Co8Sn4TiV3 in Pm-3m by WC (remark: doubtful: it includes the strain energy of another functional's geometry) => energy of mixing ΔE_mix (reference states: VCo2Sn and TiCo2Sn, both in space group Fm-3m) 0.462 meV per atom